Computed values

Task: estimate the AM05 result for Ba₆Sr₂Mg (No. 8) (remark: doubtful: it includes the strain energy of another functional's geometry).
Answer: energy of mixing from Ba8Mg and Sr8Mg in the I4/mmm structure -6.171 meV/atom